DFT results

HSE06 hybrid DFT run on WPt₆Au (P4/mmm) finished: average DOS within approximately ±0.4 eV of the Fermi level = 0.495 states/eV per atom
DFT (PBEsol) run on TiTaMoCo (F4̄3m) finished: heat of formation = -0.24 eV atom⁻¹
HSE06 hybrid DFT run on K₂PdCdHgCl₈ (Cm) (remark: doubtful: the cell and its end members may not have kept one structure) finished: excess enthalpy over a mechanical mixture of C2/m K₂PdHg₂Cl₈ and C2/m K₂PdCd₂Cl₈ = 5.561 meV per atom
vdW-DF2 run on Mg₆CuGa₂ (P6̄2m) finished: average DOS within approximately ±0.4 eV of the Fermi level = 0.376 states/eV per atom
HSE06 hybrid DFT run on (110) RbAlS₂ surface (Ama2), t_film = 7.8 Å finished: surface formation energy = 0.55 J m⁻²
DFT (PBEsol) run on (110) CoPd₄Al₅ surface (P4/mmm), t_film = 4.2 Å finished: E_vac − EF = 4.87 eV
SCAN+rVV10 run on CrAsTe (Pca2₁) (remark: doubtful) finished: direction-averaged hole mass mh (harmonic mean) = 0.279 m_e
HSE06 hybrid DFT run on YTaAl (P4/nmm), neutral point defect v_Al, calculated in a cell of 24 atoms finished: average DOS within approximately ±0.4 eV of the Fermi level = 0.679 states/eV per atom
OFR2 run on ordered LaAs₀.₅Sb₀.₅ (R3̄m), point defect Bi_Sb, 1/7 substitution finished: average DOS within approximately ±0.4 eV of the Fermi level = 0.159 states/eV per atom
HSE06 hybrid DFT run on Sc₃InGa₂N₆ (Amm2) finished: theoretical maximum gap around the Fermi energy = 1.905 eV, theoretical gap between the highest occupied and lowest unoccupied levels = 1.905 eV
rev-vdW-DF2 run on TiV (P4/nmm), point defect Hf_Ti, 1/16 substitution (remark: doubtful: it includes the strain energy of another functional's geometry) finished: substitutional energy = 0.17 eV
r2SCAN meta-GGA run on LaPd₆Bi (P4/mmm), neutral point defect v_La, 32 atoms per supercell, pure elements as reference finished: E_f = 4.53 eV